We ran r2SCAN+rVV10 on a free-standing (101) film of 8 cation layers cut from polar orthorhombic (Pca21) HfO2 (polar axis c, with 2 × (OH⁻ added on the positive face and H⁺ added on the negative face) per 36 Å² cell) (remark: not checked against measurements) and found that its CN_eff (cation layer 1 from the polarization's positive face) is 5.2, its CN_eff (cation layer 2 from the polarization's positive face) is 6.2, its CN_eff (cation layer 3 from the polarization's positive face) is 6.9, its CN_eff (cation layer 4 from the polarization's positive face) is 6.8, its CN_eff (cation layer 5 from the polarization's positive face) is 6.8 and its CN_eff (cation layer 6 from the polarization's positive face) is 6.9.
We ran r2SCAN+rVV10 on an isolated slab with 5 metal-atom layers built from bulk ferroelectric Pca21 Hf₀.₅Zr₀.₅O₂ in the (111) orientation (polar axis c, Hf and Zr in alternate planes, with 1 × (O replaced by N on the positive face and H⁺ added on the negative face) per 45 Å² cell) (remark: not checked against measurements) and found that its CN_eff (cation layer 1 from the polarization's positive face) is 5.6, its CN_eff (cation layer 2 from the polarization's positive face) is 6.8, its CN_eff (cation layer 3 from the polarization's positive face) is 6.8, its CN_eff (cation layer 4 from the polarization's positive face) is 6.8 and its CN_eff (cation layer 5 from the polarization's positive face) is 5.9.
When a free-standing (001) slab of monoclinic (P21/c) ZrO₂ with 7 cation layers (without adsorbed species) is calculated with r2SCAN+rVV10 (remark: not checked against measurements), the effective co-ordination number of cation layer 1, counting inwards from each face and averaging the two is 4.9, the effective co-ordination number of cation layer 2, counting inwards from each face and averaging the two is 6.3, the effective co-ordination number of cation layer 3, counting inwards from each face and averaging the two is 6.6 and the effective co-ordination number of cation layer 4, counting inwards from each face and averaging the two is 6.6.